conversion of adsorbed CH2C and adsorbed oxygen into adsorbed CHC and adsorbed OH on Ru(10-11)
functional: r2SCAN+rVV10//rev-vdW-DF2
remark: not checked against measurements
Δ_rE for separately adsorbed species: 0.19 eV

the reaction MoO2(acac)2* + O* → MoO2(CH3C(O)CC(CH3)O)(acac)* + OH* on Mo(110), acac: acetylacetonate
functional: rev-vdW-DF2
remark: this method puts whole depositions too far uphill; close to its periodic image, so may depend on the cell's size
Δ_rE for separately adsorbed species: -0.04 eV